First-principles data

Within PET-OMat-S (machine-learned potential), Sc<sub>4</sub>BiS<sub>3</sub> [Pmmm] is found to have a volume of 20.3 Å³/atom.